Relaxed structures from a DFT study of the gas-phase abstraction Ru(cymene)(tmm) + CH3 → Ru(cyclo[C(CH(CH2)(CH3))CHCHC(CH3)CHCH])(tmm) + CH4; cymene: p-cymene, tmm: trimethylenemethane

They can include metastable forms and fragments. Learned potentials proposed many of the starting structures.

The reactants' complex (15 C, 23 H and 1 Ru atoms, doublet), relaxed in ωB97X-D3(BJ):
39
pbc="F F F"
Ru 0.43 -0.24 -0.964
C -0.149 -2.324 -0.908
H -0.054 -2.816 0.066
H -1.05 -2.583 -1.472
C 1.051 -2.039 -1.645
C 2.132 -1.559 -0.828
H 3.039 -1.202 -1.325
H 2.287 -2.023 0.152
C 0.828 -1.255 -2.829
H 1.699 -0.89 -3.383
H -0.056 -1.475 -3.437
C -1.17 1.819 -3.079
H -1.535 2.857 -3.153
H -0.394 1.672 -3.844
H -2.006 1.142 -3.303
C -0.618 1.552 -1.704
C 0.739 1.901 -1.388
H 1.378 2.336 -2.158
C 1.276 1.589 -0.123
H 2.334 1.783 0.07
C 0.489 0.956 0.897
C 1.115 0.632 2.24
H 2.183 0.44 2.041
C 0.533 -0.627 2.887
H 0.551 -1.472 2.183
H -0.508 -0.471 3.212
H 1.116 -0.901 3.781
C 1.013 1.843 3.177
H 1.468 2.739 2.725
H 1.521 1.646 4.135
H -0.044 2.076 3.392
C -0.851 0.643 0.58
H -1.468 0.102 1.298
C -1.412 0.951 -0.701
H -2.436 0.65 -0.926
C -3.354 -1.854 1.084
H -2.559 -1.891 0.337
H -4.338 -1.455 0.825
H -3.179 -2.25 2.087
